When an N atom (in C8H25N4Zr; bonded to 2 C and Zr; accepting an H bond from O; one of 3 alike) of reacted Zr(NMe2)4 (turned into C8H25N4Zr (with H from the slab, on O)) on β-Si₃N₄ (0001) facet functionalized with OH at 6.0/nm² and NH at 6.0/nm² (surface concentration Γ = 0.67 nm⁻²) is calculated with HSE06 ΔSCF on r2SCAN+rVV10 geometries (remark: its lab check passed, but had no case like this; the surface is metastable, as it has a lower form; other products may be lower), the binding energy Eb of the nitrogen 1s level with respect to the vacuum level of the surface without adsorbates (calibrated to one measured line) is 403.40 eV and the ΔEB(N 1s) relative to the substrate line is 0.50 eV. When an N atom (in a molecule with no bond to the surface; bonded to 2 C and Ta; N-C 1.44 to 1.45 Å, N-Ta 2.04 Å; one of 4 alike) of intact adsorbed Ta(NMe2)5 on pristine NiAl(110) (surface concentration Γ = 1.08 nm⁻²) is calculated with RPBE ΔSCF on r2SCAN+rVV10 geometries (remark: its lab check passed, but had no case like this; the hole is probably overscreened in this small cell), the binding energy of the N 1s photoemission line (zero at the Fermi level, calibrated using one measured line) is 397.64 eV. When an N atom (in a molecule with no bond to the surface; bonded to 2 C and Sn; accepting an H bond from O) of intact adsorbed Sn(NMe2)4 on α-cristobalite SiO₂(101) surface with 2.4 OSi(CH3)3 and 2.4 OH groups per nm² (surface concentration Γ = 0.61 nm⁻²) is calculated with PBEsol ΔSCF on r2SCAN+rVV10 geometries (remark: its lab check passed, but had no case like this; one of several forms of this termination; at best metastable, as a reacted form is lower), the binding energy Eb of the nitrogen 1s level with respect to the vacuum level of the surface without adsorbates (calibrated to one measured line) is 403.44 eV. We ran HSE06 ΔSCF on an added N atom (bonded to 3 Ge at 1.92 Å; 1.2 Å into the Ge from the interface) at a Ge dangling bond (backed by three Ge) with N in place of the Ge (charge 0; 1.2 Å into the Ge from the interface) in a stack of (001)Ge/Al₂O₃ structure (remark: atoms' shifts narrowly missed their lab check; one small model of the interface) and found that its Ge-VBM-referenced N 1s binding energy Eb with single-line calibration to experiment is 397.07 eV. We ran PBEsol ΔSCF on r2SCAN+rVV10 geometries on an N atom (in C8H24N4Ta; bonded to 2 C and Ta; N-C 1.44 to 1.46 Å, N-Ta 2.00 Å; one of 3 alike) of reacted Ta(NMe2)5 (split into C8H24N4Ta (on Ge) and C2H6N (on Ge)) on Ge(100)-p(2×2) (clean, buckled dimers) (surface concentration Γ = 0.78 nm⁻²) (remark: its lab check passed, but had no case like this; other products may be lower) and found that its binding energy Eb of the nitrogen 1s level with respect to the vacuum level of the surface without adsorbates (calibrated to one measured line) is 403.17 eV. When an N atom (in C6H18N3Ti; bonded to 2 C and Ti; one of 2 alike) of the adsorbed product of the step Ti(NMe2)4 → Ti(NMe2)3* + NMe2* on bare Co(0001) slab (surface concentration Γ = 1.19 nm⁻²) is calculated with RPBE ΔSCF on r2SCAN+rVV10 geometries (remark: its lab check passed, but had no case like this; the product may have lower forms; the hole is probably overscreened in this small cell), the binding energy of the N 1s photoemission line (zero at the Fermi level, calibrated using one measured line) is 397.84 eV. We ran HSE06 ΔSCF on r2SCAN+rVV10 geometries on an N atom (in C8H17Cu2N2; bonded to 2 C and Cu; one of 2 alike) of the adsorbed product of the step O-H* + [Cu(iPr-amd)]2 → O-Cu2(iPr-amd)* + HiPr-amd (iPr-amd = N,N'-diisopropylacetamidinato) on hydroxylated α-Al2O3(0001), with 15.3 bridging OH per nm² (coverage 0.73 per nm²) (remark: its lab check passed, but had no case like this; the product may have lower forms) and found that its binding energy Eb of the nitrogen 1s level with respect to the vacuum level of the surface without adsorbates (calibrated to one measured line) is 402.46 eV. When an N atom (bonded to C and Ta, and to Mo of the surface) of intact adsorbed Ta(NtBu)(NEt2)3 on bare Mo(110) (coverage 0.65 per nm²) is calculated with PBEsol ΔSCF on r2SCAN+rVV10 geometries (remark: its lab check passed, but had no case like this), the binding energy of the N 1s photoemission line (zero at the Fermi level, calibrated using one measured line) is 397.15 eV. When an N atom (bonded to 3 H, and to In of the surface) of intact adsorbed NH3 on pristine InP(110) (surface concentration Γ = 0.68 nm⁻²) is calculated with r2SCAN ΔSCF on r2SCAN+rVV10 geometries (remark: its lab check passed, but had no case like this), the binding energy Eb of the nitrogen 1s level with respect to the vacuum level of the surface without adsorbates (calibrated to one measured line) is 405.14 eV. We ran RPBE ΔSCF on r2SCAN+rVV10 geometries on a surface N atom (bonded to 5 Ti, and to B of the adsorbate; 0.1 Å above the adsorbate-free surface's top heavy atom) beside intact adsorbed BMe3 on pristine TiN(100) (surface concentration Γ = 0.86 nm⁻²) (remark: its lab check passed, but had no case like this) and found that its binding energy of the N 1s photoemission line (zero at the Fermi level, calibrated using one measured line) is 397.19 eV and its ΔEB(N 1s) relative to the substrate line is -0.03 eV. When an N atom (bonded to 2 C and Hf, and to Si of the surface; one of 2 alike) of intact adsorbed Hf(NMe2)4 on uncovered (100) face of Si₀.₅Ge₀.₅, reconstructed into asymmetric dimers with primitive (2×2) periodicity (surface concentration Γ = 0.82 nm⁻²) is calculated with HSE06 ΔSCF on r2SCAN+rVV10 geometries (remark: its lab check passed, but had no case like this; one random arrangement of the alloy; a bond of the surface opens), the binding energy Eb of the nitrogen 1s level with respect to the vacuum level of the surface without adsorbates (calibrated to one measured line) is 404.29 eV. When a surface N atom (bonded to H and 3 Ga; level with the adsorbate-free surface's top heavy atom) beside reacted HCOOH (split into CHO2 (on Ga) and H (on N)) on pristine GaN(101̄0) (surface concentration Γ = 1.01 nm⁻²) is calculated with HSE06 ΔSCF on r2SCAN+rVV10 geometries (remark: its lab check passed, but had no case like this; other products may be lower), the binding energy Eb of the nitrogen 1s level with respect to the vacuum level of the surface without adsorbates (calibrated to one measured line) is 403.15 eV and the ΔEB(N 1s) relative to the substrate line is 1.36 eV. When an N atom (in C8H25N4Ti; bonded to H, 2 C and Ti; donating an H bond to O) of reacted Ti(NMe2)4 (turned into C8H25N4Ti (with H from the slab, on O)) on hydroxylated (001) surface of anatase TiO₂ with 4.7 terminal OH groups per nm² (surface concentration Γ = 0.78 nm⁻²) is calculated with HSE06 ΔSCF on r2SCAN+rVV10 geometries (remark: its lab check passed, but had no case like this; the real surface's full reconstruction is left out; other products may be lower), the binding energy Eb of the nitrogen 1s level with respect to the vacuum level of the surface without adsorbates (calibrated to one measured line) is 405.70 eV. We ran r2SCAN ΔSCF on r2SCAN+rVV10 geometries on an N atom (in C5H4N; bonded to 2 C, and to Pt of the surface) of reacted pyridine (split into C5H4N (on O and Pt) and H (on Pt)) on Pt(111), with a quarter layer of O in fcc hollows (2×2) (coverage 0.94 per nm²) (remark: its lab check passed, but had no case like this; other products may be lower) and found that its binding energy of the N 1s photoemission line (zero at the Fermi level, calibrated using one measured line) is 398.70 eV. We ran LAK ΔSCF on r2SCAN geometries on an N atom (bonded to 1 Ta at 2.11 Å and 5 Ti at 2.12 to 2.18 Å; in the electrode's outer plane) in a stack of amorphous Ta₂O₅ layer between (001)-oriented TiN electrodes (remark: atoms' shifts narrowly missed their lab check; one small model of the interface) and found that its N 1s CEBE (zero at EF, scale calibrated to one measured line) is 397.51 eV and its N 1s chemical shift from the mean binding energy in the electrode interior is 0.41 eV. When an added N atom (bonded to 4 In at 2.09 to 2.17 Å; 6.8 Å into the amorphous In3GaZn2O8 from the interface) at an O vacancy with added N (charge -1; 6.8 Å into the amorphous In3GaZn2O8 from the interface) in a stack of bilayer of a-Al₂O₃ on top of a-In₃GaZn₂O₈ is calculated with HSE06 ΔSCF (remark: atoms' shifts narrowly missed their lab check; one small model of the interface; includes a wider rearrangement of the stack), the N 1s BE vs. amorphous In₃GaZn₂O₈ VBM (calibrated to one measured line) is 393.67 eV.